First-principles data

orthorhombic (Pca2_1) Hf$_{0.5}$Zr$_{0.5}$O$_{2}$(001) ferroelectric capacitor with W(110) electrodes at zero bias, 6 cation layers thick, ordered alloy, bcc W strained to match the film, abrupt interfaces, single domain, polarization referenced to cubic fluorite by RPBE on r²SCAN+rVV10 geometries (remark: the same calculation in HSE06 missed its lab check; the film is so thin that its interfaces distort its middle) -> n-type Schottky barrier with polarisation pointing away from the interface 1.40 eV, electron Schottky barrier height with polarization pointing toward the interface 1.63 eV, hole Schottky barrier height with polarization pointing away from the interface 2.79 eV, depth of the valence-band maximum below the electrode Fermi level (P toward the interface) 2.56 eV
tetragonal BaTiO$_{3}$(001) film (space group P4mm) between two short-circuited RuO$_{2}$-terminated SrRuO$_{3}$(001) electrodes, 17 cation planes with BaO outermost, ε$_{biaxial}$ = -3%, SrRuO$_{3}$ (Pm-3m perovskite) strained to the film's in-plane cell, sharp-interface monodomain model by HSE06 band edges on the r²SCAN+rVV10 line-up (remark: this method missed its lab check; sensitive to the k-mesh; sensitive to spin; carriers spilled into the film in r2SCAN+rVV10, so barriers and fields reflect a pinned band edge, not the interface) -> n-type Schottky barrier with polarisation pointing away from the interface 1.73 eV, electron Schottky barrier height with polarization pointing toward the interface 0.29 eV, hole Schottky barrier height with polarization pointing away from the interface 1.70 eV, depth of the valence-band maximum below the electrode Fermi level (P toward the interface) 3.14 eV
a shorted capacitor of polar (Pca21) Hf0.5Zr0.5O2 (001) between Mo(110) electrodes, 8 cation planes thick, ordered alloy, at -2% biaxial strain, bcc Mo strained to fit the film, abrupt single-domain model, polarization counted from cubic fluorite by RPBE on r²SCAN+rVV10 geometries (remark: the same calculation in HSE06 missed its lab check) -> n-type Schottky barrier with polarisation pointing away from the interface 1.67 eV, electron Schottky barrier height with polarization pointing toward the interface 1.74 eV, hole Schottky barrier height with polarization pointing away from the interface 2.49 eV, depth of the valence-band maximum below the electrode Fermi level (P toward the interface) 2.41 eV